Simulation summary

Li2AcBSe3S (Cm) was studied in PBEsol+SOC (remark: doubtful: it includes the strain energy of another functional's geometry), where its energy of mixing from Li2AcBS4 and Li2AcBSe4 in the I-42m structure equals 3.014 meV/atom.